First-principles data

Calculations on an O atom (bonded to 2 Ga and 1 Zn at 1.84 to 1.89 Å) in a-InGaZnO₄ (low density, 5.24 g/cc) (defect-free, quenched sample 4) with HSE06 on r2SCAN geometries (remark: such values missed their lab check; a learned potential made the glass) yield a C_Q(¹⁷O) of 5.21 MHz.